With GGA-PBEsol, we obtain for P substituting for Se in a sheet of ordered TiSTe0.25Se0.75 (1 in 9) a unit-cell parameter a of 6.858 angstrom, a vertical distance between the top and bottom atoms of 3.287 angstrom, an average of the 3 shortest interatomic distances from the doping site of 2.425 angstrom and an areal strain based on area per atom of -0.530 %.
With MACE-MPA-0 (machine-learned potential), we obtain for a (010)-oriented SnGeSb2Te5 surface (Cm, #8) (12.2 Å film) a surface formation energy of 0.07 J m⁻².
Calculations on a (010)-oriented SnCuAg2 surface (P21/m, #11) (4.5 Å film) with r²SCAN (remark: doubtful: the k-mesh, or the interpolation on it, may be too coarse) yield a DOS within ~0.2 eV of EF of 0.418 states/eV per atom.
Calculations on VAsO5 (P-1, #2) with LDA+U yield a calculated minimum direct band gap of 1.593 eV.
Calculations on the (11-20) surface of AlCo (P-6m2) (5.4 Å film) with GGA-PBEsol yield an average nearest-neighbor distance of 2.356 angstrom, a separation of the film's two opposite outermost atomic planes of 4.296 angstrom and a smallest interatomic separation of 2.337 angstrom.
Calculations on Ga2AgCuSe4 (I-4, #82) with GGA-PBE yield a calculated energy band gap of 0.00 eV.
With r²SCAN, we obtain for a (11-20)-oriented Ga2InSbAs2 surface (P3m1, #156) (8.6 Å film) an E_vac − E_CBM of 3.88 eV.
Calculations on a sheet of δ-GaSe (2 layers) with PBE+D3(BJ) yield an average electron effective mass of 0.14 m_0.